Simulation summary

| compound | system | theory | remark | electronic reaction energy [eV] | reaction free energy with each gas at 1 bar (200 °C) [eV] | reaction free energy with each gas at 1 bar (300 °C) [eV] | reaction free energy with each gas at 1 bar (400 °C) [eV] |
|---|---|---|---|---|---|---|---|
| reaction Ru(chd)(CO)3(g) + 2 O2(g) → Ru(s) + C6H6(g) + 3 CO2(g) + H2O(g) | chd: 1,3-cyclohexadiene | RPBE//rev-vdW-DF2 | this method missed its lab check, putting depositions too far uphill | -9.38 | -10.44 | -10.67 | -10.89 |